We ran BEEF-vdW on a neutral vacant iron site in FeCo₃ in R3̄m (36-atom simulation cell, Fe-rich chemical potentials) (remark: doubtful: it includes the strain energy of another functional's geometry) and found that its E_f is 1.2 eV.
We ran PET-OMat-S (machine-learned potential) on neutral antisite rhodium on the platinum sublattice in YRhPt in Imma (pure-element reservoirs, 36-atom supercell) and found that its E_f is 0.6 eV.
We ran r2SCAN+SOC on neutral antisite carbon on the nitrogen sublattice (site 3 of 5) in Hf₄Ti₂CN₅ in P1 (pure-element reservoirs, 24-atom supercell) (remark: doubtful: it includes the strain energy of another functional's geometry) and found that its E_f is 1.3 eV.
We ran r2SCAN+D3(BJ) on a neutral zirconium interstitial in YZrP₂ in R3̄m (pure-element reservoirs, 28-atom supercell) and found that its E_f is 5.3 eV.
We ran rVV10 on neutral antisite selenium on the tellurium sublattice (site 1 of 2) in ordered HfSSe₀.₆Te₀.₄ in Cm (pure-element reservoirs, 30-atom supercell) and found that its E_f is -0.8 eV.
We ran HSE06 on a neutral Sr vacancy in SrPdAg4 in P-6m2 (36-atom cell, from the pure elements) (remark: doubtful: it includes the strain energy of another functional's geometry) and found that its E_f is 3.0 eV.
We ran r2SCAN+D4 on a neutral vacant arsenic site (site 6 of 8) in ordered In₀.₁₂₅Ga₀.₃₇₅Al₀.₅As in Pm (pure-element reservoirs, 64-atom supercell) (remark: doubtful: it includes the strain energy of another functional's geometry) and found that its E_f is 4.7 eV.
When a neutral vacant tellurium site in CoGeTe in Pbca (pure-element reservoirs, 24-atom supercell) is calculated with MACE-MPA-0 (machine-learned potential), the E_f is 2.2 eV.
When neutral antisite nickel on the iron sublattice in Hf₃Fe₂Ni in P4/mmm (pure-element reservoirs, 24-atom supercell) is calculated with HSE06 (remark: doubtful: it includes the strain energy of another functional's geometry), the E_f is -0.9 eV.
When neutral antisite platinum on the molybdenum sublattice (site 5 of 5) in WMo₈Pt₃ in P2/m (pure-element reservoirs, 24-atom supercell) is calculated with PBEsol, the E_f is -0.8 eV.
We ran PET-OMat-S (machine-learned potential) on a neutral vacant rhodium site (next to 12 Rh) in Rh₃Cu in P6̄m2 (36-atom simulation cell, Cu-rich chemical potentials) and found that its E_f is 1.5 eV.
We ran MACE-MPA-0 (machine-learned potential) on a neutral vacant calcium site in Ca₂PdAl₃ in R3̄m (pure-element reservoirs, 24-atom supercell) and found that its E_f is 2.0 eV.
When a neutral vacant iron site (site 2 of 2) in MnFe₆Ga in P6̄m2 (pure-element reservoirs, 24-atom supercell) is calculated with r2SCAN, the E_f is 1.1 eV.
When a neutral scandium interstitial in Sc₃IrO₇ in C222₁ (pure-element reservoirs, 44-atom supercell) is calculated with PBEsol (remark: not the ground state), the E_f is -5.7 eV.
When neutral antisite zirconium on the titanium sublattice (site 3 of 5) in ordered Zr₀.₂₅Ti₀.₇₅Si₀.₈₇₅Ge₀.₁₂₅ in Cm (pure-element reservoirs, 32-atom supercell) is calculated with r2SCAN+SOC (remark: doubtful: it includes the strain energy of another functional's geometry), the E_f is -0.3 eV.
We ran PBEsol on a neutral vacant gallium site in YRu₂Ga₂B in P4/mmm (pure-element reservoirs, 24-atom supercell) and found that its E_f is 2.6 eV.
When neutral antisite aluminum on the chromium sublattice in Nb₂Cr₃Al in R3̄m (pure-element reservoirs, 24-atom supercell) is calculated with r2SCAN, the E_f is -0.3 eV.
When a neutral aluminum interstitial in Ca₂AgGa₃Al₄ in P4̄m2 (pure-element reservoirs, 30-atom supercell) is calculated with PBEsol (remark: doubtful), the E_f is 1.8 eV.
When a neutral vacant titanium site in AgCrTiS₄ in P2/m (pure-element reservoirs, 28-atom supercell) is calculated with WC (remark: doubtful: it includes the strain energy of another functional's geometry), the E_f is 5.9 eV.
When a neutral vacant sulfur site (next to 3 Mg and 1 Zn) in ordered Mg₀.₂₅Cd₀.₅Zn₀.₂₅S in R3m (pure-element reservoirs, 32-atom supercell) is calculated with optB88-vdW (remark: doubtful: it includes the strain energy of another functional's geometry), the E_f is 4.2 eV.
We ran PBEsol on neutral carbon at an interstitial site in Pd₉AgSn₂ in P4/mmm (pure-element reservoirs, 24-atom supercell) and found that its E_f is 1.3 eV.
When a neutral Ta-on-Ti antisite in TiTaIr2Co4 in Pmm2 (32-atom cell, from the pure elements) is calculated with PBEsol, the E_f is 0.2 eV.
When a neutral vacant copper site (site 2 of 4) in Pt₅Cu₄ in P1 (36-atom simulation cell, Pt-rich chemical potentials) is calculated with PET-OMat-S (machine-learned potential), the E_f is 1.0 eV.
We ran HSE06 on neutral antisite aluminum on the calcium sublattice in Ca₂Rh₃Al in R3̄m (pure-element reservoirs, 24-atom supercell) (remark: doubtful: it includes the strain energy of another functional's geometry) and found that its E_f is 0.2 eV.
When a neutral Ru vacancy in RuRh3 in I4/mmm (32-atom cell, Rh-rich) is calculated with MS0 (remark: doubtful: it includes the strain energy of another functional's geometry), the E_f is 2.1 eV.
When a neutral Mg-on-Zn antisite (site 3 of 3) in MgZn3S2Se2 in Pm (32-atom cell, from the pure elements) is calculated with PBEsol+D3(BJ) (remark: doubtful: it includes the strain energy of another functional's geometry), the E_f is -1.3 eV.
When a neutral vacant niobium site in Be₁₂Nb in I4/mmm (52-atom simulation cell, Nb-rich chemical potentials) is calculated with PBEsol, the E_f is 4.0 eV.
We ran LDA on a neutral Te-on-Sc antisite (next to 3 As and 3 Te) in Sc3As2Te in P63/mmc (48-atom cell, from the pure elements) (remark: doubtful: it includes the strain energy of another functional's geometry) and found that its E_f is 4.6 eV.
We ran r2SCAN on a neutral vacant magnesium site in MgCrPd₆ in P4/mmm (pure-element reservoirs, 32-atom supercell) and found that its E_f is 3.2 eV.
When neutral hydrogen at an interstitial site in MgZr₂In in I4/mmm (pure-element reservoirs, 32-atom supercell) is calculated with HSE06 (remark: doubtful: it includes the strain energy of another functional's geometry), the E_f is -0.7 eV.
When neutral antisite sodium on the lithium sublattice in Na₃LiWO₅ in P1̄ (pure-element reservoirs, 40-atom supercell) is calculated with PBEsol, the E_f is 0.8 eV.
When a neutral Sr vacancy (site 2 of 2) in Sr3ScTa2O9 in P-3m1 (30-atom cell, from the pure elements) is calculated with HSE06 (remark: doubtful: it includes the strain energy of another functional's geometry), the E_f is 0.9 eV.